- rhombohedral Ni3CaCs4F12 (R-3m): r²SCAN+U (remark: the magnetic order is undecided) net magnetic moment 0.3 μB/atom
- cubic Au3Gd (Pm-3m): r2SCAN net magnetic moment 0.0 μB/atom
- cubic elpasolite LaLiCs2Br6: r2SCAN net magnetic moment 0.0 μB/atom
- tetragonal InCs5Te4 (I-4): r²SCAN+rVV10 net magnetic moment 0.0 μB/atom
- hexagonal AcCl2F (P63/mmc): optB86b-vdW net magnetic moment 0.0 μB/atom
- triclinic PtCOI2 (P-1): r²SCAN+D4 net magnetic moment 0.0 μB/atom
- cubic TlKCs2F6 (Fm-3m): r2SCAN net magnetic moment 0.0 μB/atom
- URuRhZn (P4/nmm): r2SCAN net magnetic moment 0.4 μB/atom
- rhombohedral MoMgN2 (R3m): r2SCAN net magnetic moment 0.0 μB/atom
- orthorhombic NiAgF3 (Cmcm): r2SCAN net magnetic moment 0.0 μB/atom
- rhombohedral ZnK4P2 (R-3m): LAK net magnetic moment 0.0 μB/atom
- orthorhombic GdSeCl (Pmmn): r²SCAN+rVV10 net magnetic moment 0.0 μB/atom
- cubic Pt4PdGd (F-43m): r2SCAN net magnetic moment 1.2 μB/atom
- monoclinic VCuKF7 (C2/c): r²SCAN+U net magnetic moment 0.0 μB/atom
- monoclinic AgRb2H3 (P21/c): r2SCAN net magnetic moment 0.0 μB/atom
- trigonal BiTeI (P3m1): r²SCAN+rVV10 net magnetic moment 0.0 μB/atom
- hexagonal AgLiCl2 (P63mc): r2SCAN net magnetic moment 0.0 μB/atom
- orthorhombic SnSrBa (Pnma): HSE06 net magnetic moment 0.0 μB/atom
- TaOS (Pmmn): r²SCAN+rVV10 net magnetic moment 0.0 μB/atom
- trigonal Sn2SrN2 (P-3m1): r2SCAN net magnetic moment 0.0 μB/atom
- triclinic Cr3F8 (P-1): HSE06 net magnetic moment 0.4 μB/atom
- rhombohedral Mn4OS3 (R3m): PBE net magnetic moment 1.2 μB/atom
- GdFeF6 (R-3): r²SCAN+U (remark: the magnetic order is undecided) net magnetic moment 0.2 μB/atom
- monoclinic CoK2O3 (Cm): r²SCAN+rVV10 net magnetic moment 0.0 μB/atom